Within RPBE on r2SCAN geometries, Mn impurity in rhodium aluminide (RhAl) [Pm-3m, cubic] (chemical potentials bounded by the elemental phases or spontaneous vacancy formation, competing compounds not considered) (remark: the same calculation in r2SCAN missed its lab check; this route is in doubt) is found to have an equilibrium activation energy for diffusion by the Rh vacancy mechanism, relative to its most stable site (Rh-rich limit) of 6.74 eV and an equilibrium activation energy Q for diffusion via Rh vacancies in the Al-rich limit, measured from its lowest-energy site of 3.10 eV.